Calculated properties

r2SCAN gives the 13 O atoms (those within 4 Å of the defect) at an O vacancy holding one H (charge +1; as H on metal; the missing O was bonded to 2 In, 1 Ga and 1 Zn; nearest metals Ga at 1.6 Å, Zn at 2.1 Å, In at 2.4 Å, In at 2.5 Å and Ga at 3.2 Å) in amorphous In-Ga-Zn-O (In:Ga:Zn = 4:1:1) (remark: not checked against measurements; a learned potential made the glass; without the cell's charged background, about 0.2 eV higher per unit of positive charge) a mean initial-state O 1s binding-energy shift (relative to the same atoms without the defect) of 0.08 eV. r2SCAN gives the 15 non-hydroxyl O atoms (those within 4 Å of the defect) at interstitial H (charge +1; as a hydroxyl; nearest metals Ga at 2.4 Å, Ga at 2.4 Å, Ga at 2.6 Å, Zn at 2.7 Å and Zn at 3.1 Å) in amorphous Ga-Zn oxide (Ga:Zn = 5:1) (remark: not checked against measurements; a learned potential made the glass; without the cell's charged background, about 0.2 eV higher per unit of positive charge) a mean initial-state O 1s binding-energy shift (relative to the same atoms without the defect) of 0.11 eV. r2SCAN gives the 13 O atoms (those within 4 Å of the defect) at an O vacancy holding one H (charge -1; as H on metal; the missing O was bonded to 2 In, 1 Ga and 1 Zn; nearest metals Zn at 1.8 Å, Ga at 2.0 Å, In at 2.2 Å, In at 2.6 Å and In at 3.3 Å) in amorphous In-Ga-Zn-O (In:Ga:Zn = 3:2:1) (remark: not checked against measurements; a learned potential made the glass; it may ionize in a larger cell; metals trap two of the electrons, and in HSE06 such forms are almost never as stable as charge +1; includes a lasting rearrangement of the glass; without the cell's charged background, about 0.2 eV higher per unit of positive charge) a mean initial-state O 1s binding-energy shift (relative to the same atoms without the defect) of 0.04 eV. r2SCAN gives the 15 O atoms (those within 4 Å of the defect) at an O vacancy with one H 2.6 Å away (charge -1; as H on metal; the missing O was bonded to 1 Ga and 2 Zn; the metals nearest to the vacant site are Zn at 1.4 Å, Zn at 1.5 Å, Zn at 1.8 Å, Ga at 2.5 Å and Zn at 2.9 Å) in amorphous Ga-Zn oxide (Ga:Zn = 1:5) (remark: not checked against measurements; a learned potential made the glass; it may ionize in a larger cell; metals trap two of the electrons, and in HSE06 such forms are almost never as stable as charge +1; without the cell's charged background, about 0.2 eV higher per unit of positive charge) a mean initial-state O 1s binding-energy shift (relative to the same atoms without the defect) of -0.01 eV.